{"compound": "La2Co3Si", "space_group": "R-3m", "method": "r²SCAN", "resistivity × MFP, worst axis [×10⁻¹⁶ Ω m²]": 16.4, "current spin polarisation P [%]": 3}
{"compound": "K2TlInBr6", "space_group": "R3", "method": "HSE", "calculated E_g^dir [eV]": 3.35, "calculated fundamental gap including spin–orbit effects [eV]": 2.90, "calculated direct band gap with SOC [eV]": 3.26}
{"compound": "Ni3Pt", "space_group": "P63/mmc", "method": "r²SCAN", "logarithmic volume derivative of the magnetic moment": 1.23, "bulk modulus [GPa]": 200}
{"compound": "HoRu2SiC", "space_group": "Cmcm", "method": "r²SCAN", "Re ε_r at 633 nm wavelength": 3.6, "imaginary part of the dielectric function at 633 nm": 19}
{"compound": "Zr5SnGe2", "space_group": "I4/mcm", "method": "r²SCAN", "intensity reflection coefficient at 450 nm [%]": 43, "intensity reflection coefficient at 550 nm [%]": 46, "intensity reflection coefficient at 633 nm [%]": 48, "intensity reflection coefficient at 650 nm [%]": 49}
{"compound": "ordered K0.25Na0.5Li0.25Br", "space_group": "Cmcm", "method": "r2SCAN+rVV10", "calculated energy band gap [eV]": 4.97}
{"compound": "ordered Ba0.75Sr0.25Zn", "space_group": "P4/mmm", "method": "r²SCAN", "resistivity × MFP, worst axis [×10⁻¹⁶ Ω m²]": 20.5}
{"compound": "ZrZnAl", "space_group": "Imma", "method": "r²SCAN", "atomic volume [A^3/atom]": 17.0}
{"compound": "ZrAu4", "space_group": "Pnma", "method": "r²SCAN", "partial DOS of Zr 4d states at E_F per eV and Zr atom": 0.81, "partial DOS of Au 5d states at E_F per eV and Au atom": 0.071}
{"compound": "Ca2AuAs2", "space_group": "C2/m", "method": "r²SCAN", "N(E_F) including spin-orbit coupling [per eV per atom]": 0.05}
{"compound": "C16H21N3", "space_group": "Cc", "method": "r2SCAN+rVV10", "effective electron mass at 4° to the c direction [m0]": 3.1, "conduction-band effective mass 4° off the bc-plane normal [m0]": 9.5, "b-axis electron effective mass [m0]": 14}
{"compound": "La2IrInC", "space_group": "P4/mmm", "method": "r²SCAN", "Drude plasma energy ħΩ_p [eV]": 4.67, "rms Fermi velocity ⟨v_F²⟩^(1/2) [×10⁵ m/s]": 5.71, "ρ·λ [×10⁻¹⁶ Ω m²]": 13.8, "minimum plasma frequency [eV]": 4.40, "highest plasma frequency ω_p in any direction [eV]": 5.18, "ρλ product along the best axis [×10⁻¹⁶ Ω m²]": 11.2}
{"compound": "CaB12H12", "space_group": "C2/c", "method": "HSE", "calculated energy band gap [eV]": 6.38}
{"compound": "CrSiS3", "space_group": "R-3", "method": "HSE", "calculated E_g^dir [eV]": 2.53}
{"compound": "MgSi", "space_group": "Pnma", "method": "r²SCAN", "C11 [GPa]": 103, "C12 [GPa]": 26.1, "C13 [GPa]": 45.4, "C22 [GPa]": 150, "C23 [GPa]": 42.0, "C33 [GPa]": 124}
{"compound": "Nb3CSb", "space_group": "Cmcm", "method": "r²SCAN", "atomic volume [A^3/atom]": 16.4}